V3PtC in R-3m; r²SCAN; states at the Fermi level 0.35 per eV per atom
Mg2La3Ca2 in Cmmm, #65; r²SCAN; states at the Fermi level 1.04 per eV per atom
NiFeCr2 in Cmm2, #35; r²SCAN; states at the Fermi level 0.77 per eV per atom
Ti5CrMn4 in P4/mmm; r²SCAN; states at the Fermi level 0.71 per eV per atom
RhBa6N in C2/m, #12; r2SCAN+rVV10; states at the Fermi level 0.54 per eV per atom
NiMoAsO in Pmmn, #59; r²SCAN; states at the Fermi level 0.40 per eV per atom
Ba2MgPd in R3m; r2SCAN+rVV10; states at the Fermi level 0.46 per eV per atom
BaSr3Zn2 in P4mm; r²SCAN; states at the Fermi level 0.57 per eV per atom